Calculated properties

[r²SCAN] Si, Si–Ge defect pair (Si_i–Ge_Si), spin magnetic moments of 1 and 0 μB in charge states +1 and 0, respectively, metastable in charge state +1 (remark: it has rearranged away from the named sites; one charge is never the lowest (negative U); such energies were too low in their lab check): vertical emission energy if radiative (electron capture at charge +1) = 0.33 eV, vertical photoionization energy (hole release from charge +1) = 0.44 eV
[DD-r2SCAN] bixbyite Y2O3, Y-site vanadium, Y site, CN = 6 (O), d_avg = 2.28 Å, M = 1 μB (q = +3), 0 μB (q = +2) (remark: such values missed their lab check): vertical emission energy if radiative (electron capture at charge +3) = 4.35 eV